DFT results

Formula  Space group  Case  Method  Result
HfNbSn2S8 (hafnium niobium tin sulfide)  -  neutral Sn monovacancy (V_Sn) (site 2 of 2) in a sheet, calculated in a cell of 36 atoms  r2SCAN  electronic density of states near the Fermi level (within about 0.4 eV) 0.266 states/eV per atom
Co2FeSi (cobalt iron silicide)  Fm-3m, No. 225  Fe-site Ag (Ag_Fe), 1 in every 8 substituted  r2SCAN  electronic density of states near the Fermi level (within about 0.4 eV) 0.230 states/eV per atom; degree of spin polarisation around E_F 40.57 %; total magnetic moment per cell 41 μB; largest atomic spin magnetic moment 3.075 μB
Y-Sn compound Y5Sn3  P63/mcm, No. 193  Sn-site Sb (Sb_Sn), 1 in every 12 substituted  BEEF-vdW  electronic density of states near the Fermi level (within about 0.4 eV) 0.721 states/eV per atom
L21 AlNi2V  -  Al-site Hg (Hg_Al), 1 in every 8 substituted  r2SCAN  electronic density of states near the Fermi level (within about 0.4 eV) 0.904 states/eV per atom
Ba3SrAu4Sn4  C2/m  -  r2SCAN  electronic density of states near the Fermi level (within about 0.4 eV) 0.760 states/eV per atom
Ca-Ta-Nb-Ru compound Ca2TaNb3Ru6  I4mm, No. 107  -  r2SCAN  electronic density of states near the Fermi level (within about 0.4 eV) 0.582 states/eV per atom; Voigt–Reuss–Hill shear modulus 77.32 GPa; polycrystalline Young's modulus (Hill) 196.1 GPa; formation energy referenced to the P4/mmm phases of CaNb2Ru3 and CaTa2Ru3 0.585 meV atom⁻¹; Poisson's ratio from the Hill-averaged bulk and shear moduli 0.268; polycrystalline longitudinal sound velocity 5.145 km/s
CuMo7N8  P3m1  far pair  r2SCAN+SOC  electronic density of states near the Fermi level (within about 0.4 eV) 0.423 states/eV per atom
Yb-Pt compound YbPt2  Fd-3m, No. 227  -  rMS-RPBEl  electronic density of states near the Fermi level (within about 0.4 eV) 0.589 states/eV per atom